Computed values

DFT-PBEsol gives a thin (10-10)-oriented layer of Cr2W (roughly 8 angstroms thick) a vacuum work function of 4.59 eV.